First-principles data

compound & symmetry & method & result \\
\hline
Cu2Sb-type MnFeAs & - & DFT (r2SCAN) & enthalpy of formation -0.29 eV/atom \\
K3Bi2Cl9 & #150 & r²SCAN+rVV10 & crystal density 3.14 g/cm3; energy above the lowest-energy combination of other phases 67 meV atom⁻¹; E_coh per atom 3.09 eV/atom \\
Ag2ReBr6 & #148 & r²SCAN+rVV10 & theoretical VBM–CBM gap 1.39 eV \\
PSO2F5 & #1 & r²SCAN+D4 & enthalpy of formation -2.20 eV/atom \\
VW4Re4 & I4/mmm & DFT (r2SCAN) & magnetic moment per atom 0.00 Bohr magnetons per atom \\
Rb2CrBr4 & #14 & r²SCAN+rVV10 & theoretical VBM–CBM gap 1.65 eV \\
blue gold (AuIn2) & - & DFT (r2SCAN) & incompressibility 68 GPa \\
Na3LuCl6 & P21/c & hybrid DFT (HSE06) & enthalpy of formation -2.15 eV/atom \\
Ga3Al3O6N2 & R-3m & DFT (r2SCAN) & incompressibility 222 GPa \\
K2FeO3 & #15 & DFT (r2SCAN) & maximum local magnetic moment 2.87 μ_B; saturation magnetization 0.00 T; energy gain of the FM state over the most stable alternative spin configuration -108 meV per magnetic atom \\
Ca2TmAgTe4 & #65 & HSEsol & crystal density 6.10 g/cm3; energy above the lowest-energy combination of other phases 53 meV atom⁻¹ \\
FeGeOsO6 & #149 & DFT (r2SCAN) & magnetocrystalline anisotropy field from self-consistent r2SCAN calculations 208.9 T; κ (magnetic hardness, r2SCAN, self-consistent) 20.36; self-consistent r2SCAN energy-product limit 13 kJ/m³; r2SCAN saturation magnetization μ_0M_s 0.25 T \\
Bi3Sb & #62 & r²SCAN+D4 & magnetic moment per atom 0.00 Bohr magnetons per atom \\
Mn4NCl5 & #5 & r²SCAN+U & volume 20.4 Å^3/atom \\
pyrite-type PdSb2 & - & r²SCAN+rVV10 & enthalpy of formation -0.35 eV/atom \\
HfNi2Zn & #225 & DFT (r2SCAN) & magnetic moment per atom 0.00 Bohr magnetons per atom \\